The (010) facet of YNbO₄ in P2/c (10.8 Å film) was studied in GGA-PBEsol, where its surface energy equals 1.4 J/m².
Within GGA-PBEsol, Ti₃Ni in P6₃/mmc (remark: doubtful: the cell and its end members may not have kept one structure) is found to have an energy of mixing from Ti and Ni in the P63/mmc structure of -96.66 meV/atom.
TaB in Fm3̄m was studied in LAK, where its density of states within about 0.4 eV of the Fermi level equals 0.175 states/eV per atom.
Substitutional Ni on the Pd site (Ni_Pd) in Pd₃Se₈ in R3̄ (1 in 9) was studied in vdW-DF2 (remark: doubtful: it includes the strain energy of another functional's geometry), where its substitution energy equals 0.2 eV.
An ultrathin sheet of ScTeI in P3m1 (4 layers) was studied in vdW-DF3-opt2 (remark: doubtful), where its electron affinity equals 3.9 eV.
Within r²SCAN, a neutral Al vacancy (V_Al) in AlPO₄ in Cmcm (48-atom cell) is found to have a mean outward shift of the defect site's first shell of neighbours of 0.208 Å and a largest shift of a host atom of 0.298 Å.
Within r²SCAN, the (010) facet of AgBi₂O₃F in P2₁/m (3.5 Å film) is found to have a surface energy of 0.3 J/m².
Mo substituting for V in ZrV2B2 in I4/mmm (1 in 10) was studied in N12, where its substitution energy equals 0.2 eV.
Within r²SCAN, Te substituting for P in Ti2PBi in P63/mmc (1 in 8) is found to have a substitution energy of 1.9 eV.
A neutral Sr vacancy in Sr2Au4ZnSi3 in P-4m2 (30-atom cell) was studied in LDA, where its density of states within about 0.4 eV of the Fermi level equals 0.395 states/eV per atom.
A neutral Ba vacancy (V_Ba) (8-fold site) in Ba₂SiS₄ in P2₁/m (28-atom cell) was studied in AM05 (remark: doubtful: the moment doesn't fit the electron count, so bands are partly filled on this k-mesh), where its calculated widest gap near the Fermi level equals 3.142 eV and its calculated gap between filled and empty levels equals 0.000 eV.
Within r²SCAN, a neutral Rh vacancy (site 2 of 4) in kingstonite (Rh3S4) in C2/m (42-atom cell, S-rich) is found to have a formation energy of 1.9 eV.